compound & space group & case & functional & remark & result & experiment \\
\hline
Ag3CoCu6Al2 & Cm & on the lattice of Ru3CoCu6Al2 & r²SCAN & - & average DOS within approximately ±0.4 eV of the Fermi level 0.318 states/eV per atom; near-E$_{F}$ spin polarization -11.59 %; highest spin moment of any atom 1.895 μB & - \\
Mn4GaPb3 & R3 & - & r²SCAN & - & V/N 21 Å^3/atom & - \\
Lu$_{2}$SSe$_{2}$ & Immm & - & GGA-PBEsol & - & electron effective mass m* 0.33 m₀ & - \\
GdH3 & P63/mmc & - & GGA-PBEsol & - & a 3.680 Å; unit-cell edge length c 6.579 Å; ρ$_{calc}$ 6.897 g/cm^3; average nearest-neighbor distance 2.074 Å; shortest H nearest-neighbour distance 2.023 Å; longest H bond length in the first coordination shell 2.474 Å & a = 3.75, c = 6.69 Å (Na3As type); GdH3 (hexagonal): density = 6.57 g/cm³ \\
Cs$_{3}$VTe$_{4}$ & I-43m & - & LDA & - & ΔE$_{f}$ -0.7 eV per atom & - \\
Hg$_{2}$Zn$_{3}$Se$_{3}$Te$_{2}$ & R3m & - & r²SCAN & - & V/N 28 Å^3/atom & - \\
Fe$_{3}$InCd$_{2}$ & P4/mmm & - & SevenNet-l3i5 (machine-learned potential) & - & B$_{0}$ 136 GPa & - \\
LaCuSeSO8 & P3m1 & - & r²SCAN & doubtful & directional harmonic mean hole mass ⟨1/m$_{h}$*⟩⁻¹ 3.904 m₀ & - \\